{"compound": "ferroelectric HfO₂ (space group Pca2_1) doped with lanthanum at 12.5% of the cation sites in clusters of neighboring atoms and compensated by vacancies at 3.12% of the oxygen sites", "system": "stress-free Hf₂₈La₄O₆₂ supercell, uniform polarization switching through the Pbcm phase, oxygen passing through the cation planes", "method": "HSE06 on r2SCAN+rVV10 geometries", "remark": "the polar phase is strongly distorted", "calculated band gap (at the transition state) [eV]": 4.8}
{"compound": "wurtzite GaN with Sr on 8.33% of the cation sites and Si on 8.33% of the cation sites", "system": "stress-free, one quasi-random Ga40Sr4Si4N48 cell", "method": "HSE06 on r2SCAN+rVV10 geometries", "remark": "this method missed its lab check", "calculated band gap (counting any defect levels) [eV]": 2.7}
{"compound": "In-doped antipolar orthorhombic Pbca HfO₂ with 6.25% In on the cation sites and 1.56% charge-compensating O vacancies on the O sites", "system": "polar-phase (111) in-plane lattice, ε_∥ = +2%, this phase in its lowest-energy epitaxial orientation, single quasirandom Hf₃₀In₂O₆₃ supercell", "method": "r2SCAN", "remark": "not checked against measurements", "calculated band gap (counting any defect levels) [eV]": 4.3}
{"compound": "HfO₂ (polar orthorhombic Pca2₁) doped with Er on 6.25% of the cation sublattice and charge-balanced by vacancies on 1.56% of O sites", "system": "polar-phase (001) in-plane lattice, ε_∥ = 0%, this phase in its lowest-energy epitaxial orientation, single quasirandom Hf₃₀Er₂O₆₃ supercell", "method": "r2SCAN+rVV10", "remark": "not checked against measurements; 4f levels left out", "calculated band gap (counting any defect levels) [eV]": 3.8}
{"compound": "zinc-blende-type AlN alloyed with Sr and Zr at cation fractions of 4.17% and 4.17%, respectively", "system": "fully relaxed, single Al₄₄Sr₂Zr₂N₄₈ SQS", "method": "HSE06 on r2SCAN+rVV10 geometries", "remark": "this method missed its lab check", "calculated band gap (counting any defect levels) [eV]": 3.0}
{"compound": "antipolar Pbca polymorph of HfO₂ containing 6.25% yttrium in its cation sublattice and 3.12% hydrogen in its anion sublattice", "system": "fully relaxed, single Hf₃₀Y₂O₆₂H₂ SQS", "method": "HSE06 on r2SCAN+rVV10 geometries", "remark": "not checked against measurements", "calculated band gap (counting any defect levels) [eV]": 5.9}
{"compound": "perovskite BaTiO₃:Y,Al (3 Y_Ba + 3 Al_Ti per 8 f.u.)", "system": "single SQS, zero stress, space group P1", "method": "PBEsol", "remark": "not checked against measurements", "calculated band gap [eV]": 2.2}
{"compound": "cadmium-doped wurtzite ZnO (25% of cation sites)", "system": "ε = -1% (biaxial), (0001) film, Zn₃₆Cd₁₂O₄₈ SQS supercell, collective wurtzite-to-wurtzite inversion via the layered-hexagonal geometry", "method": "HSE06 on r2SCAN+rVV10 geometries", "calculated band gap (at the transition state) [eV]": 2.3}
{"compound": "wurtzite AlN doped with Hf (6.25% of cation sites), charge-compensated by cation vacancies (2.08% of cation sites)", "system": "(0001) layer, -3% biaxial strain, one quasi-random Al₄₄Hf₃N₄₈ structure, lowest polarization-inversion path found with no constraint on the path, 48 formula units", "method": "HSE06 on r2SCAN+rVV10 geometries", "calculated band gap (at the transition state) [eV]": 3.5}
{"compound": "a (111) superlattice of rock-salt MgO and ZnO", "system": "2 and 2 cation planes in turn, stress-free, space group R-3m", "method": "HSE06 on r2SCAN+rVV10 geometries", "remark": "not checked against measurements", "calculated band gap [eV]": 4.2}
{"compound": "vertical heterostructure of one GaSe monolayer on one polar α-In₂Se₃-type Al₂Se₃ monolayer", "system": "1×1 GaSe on the tetrahedral side of a 1×1 polar layer strained to match, P toward GaSe", "method": "HSE06 on r2SCAN+rVV10 geometries", "remark": "not checked against measurements", "calculated band gap [eV]": 1.9}
{"compound": "antipolar orthorhombic (Pbca) ZrO2 with N on 1.56% of the anion sites and F on 1.56% of the anion sites", "system": "Zr₃₂O₆₂NF supercell, zero stress", "method": "r2SCAN+rVV10", "remark": "not checked against measurements", "calculated band gap (counting any defect levels) [eV]": 3.9}
{"compound": "Ca-Ge co-doped wurtzite GaN with 12.5% Ca and 12.5% Ge on the cation sites", "system": "fully relaxed, single Ga₃₆Ca₆Ge₆N₄₈ SQS", "method": "HSE06 on r2SCAN+rVV10 geometries", "remark": "this method missed its lab check", "calculated band gap (counting any defect levels) [eV]": 2.2}
{"compound": "La,Ta co-doped antipolar orthorhombic Pbca HfO₂ with 6.25% La and 6.25% Ta on the cation sites", "system": "polar-phase (001) in-plane lattice, ε_∥ = +2%, this phase in its lowest-energy epitaxial orientation, single quasirandom Hf₂₈La₂Ta₂O₆₄ supercell", "method": "PBEsol", "remark": "not checked against measurements", "calculated band gap (counting any defect levels) [eV]": 3.5}
{"compound": "tetragonal (P42/nmc) Hf0.5Zr0.5O2 with Ba on 3.12% of the cation sites and compensating vacancies on 1.56% of the O sites", "system": "clamped to the polar phase's (111) plane at -3% biaxial strain, in its own lowest orientation, one quasi-random Zr16Hf15BaO63 cell", "method": "HSE06 on r2SCAN+rVV10 geometries", "remark": "not checked against measurements; the tetragonal cell is distorted, and is tetragonal only on average", "calculated band gap (counting any defect levels) [eV]": 5.6}
{"compound": "non-polar orthorhombic (Pbcn) HfO2 with Ba on 6.25% of the cation sites and Ta on 12.5% of the cation sites", "system": "stress-free, one quasi-random Hf26Ta4Ba2O64 cell", "method": "HSE06 on r2SCAN+rVV10 geometries", "remark": "not checked against measurements", "calculated band gap (counting any defect levels) [eV]": 5.2}